Computed values

r²SCAN+rVV10 gives Al_3 on single-layer WSe2 (lowest form found, unreacted with the surface) (remark: this method missed its lab check) an energy per atom relative to the bulk metal of 2.01 eV and a binding energy per atom against free atoms (positive if bound) of 1.73 eV.
PBEsol gives a 4-atom Cu cluster on Si(111), with one CH3 on each top Si atom (lowest form found, unreacted with the surface) (remark: the same calculation in r2SCAN+rVV10 missed its lab check) an energy per atom relative to the bulk metal of 2.09 eV, a binding energy per atom against free atoms (positive if bound) of 1.98 eV and an energy to split into adsorbed clusters of 2 and 2 atoms of 1.64 eV.
PBEsol predicts that 2-atom Al cluster on a free-standing MoS2 monolayer with 1/16 of the top-layer S atoms removed (lowest form found, unreacted with the surface) (remark: the same calculation in r2SCAN+rVV10 missed its lab check; the flat form isn't level) has an energy per atom relative to the bulk metal of 0.55 eV and a binding energy per atom against free atoms (positive if bound) of 3.26 eV.
PBEsol gives a 4-atom Cu cluster on TiN(111), with a full layer of O in the places of the next N, and H on one O in three (lowest form found, unreacted with the surface) (remark: the same calculation in r2SCAN+rVV10 missed its lab check; an idealized termination) an energy per atom relative to the bulk metal of 1.75 eV, a binding energy per atom against free atoms (positive if bound) of 2.32 eV and an energy to split into adsorbed clusters of 2 and 2 atoms of 1.57 eV.